First-principles data

clean AlAs(110), reaction NH3(g) → NH2* + H* (dissociative adsorption; NH2 goes to the Al atom and H to the As atom) at two bonded surface atoms (bare Al and bare As), 1.36 nm² cell; r²SCAN+rVV10; saddle-point distance R(N···Al) of the bond formed in the reaction: 1.82 Å; saddle-point distance R(H···As) of the bond formed in the reaction: 1.67 Å; saddle-point distance R(N···H) of the bond broken in the reaction: 1.67 Å; lower limit for the imaginary reaction-coordinate frequency of the activated complex: 496 cm⁻¹
clean AlN(000-1)-2×2 with Al adatoms, reaction N2H4(g) → NH2* + NH2* (dissociative adsorption; NH2 goes to the Al adatom and NH2 to the N rest atom) at an adatom and the nearest rest atom (bare Al and bare N), 1.00 nm² cell; r²SCAN+rVV10; TS distance between the N and Al atoms that become bonded: 1.88 Å; R(N-N) in the transition-state geometry, new bond: 2.27 Å; TS bond length of the N–N bond that is cleaved: 2.11 Å; lower bound on the size of the imaginary frequency along the reaction coordinate at the TS: 478 cm⁻¹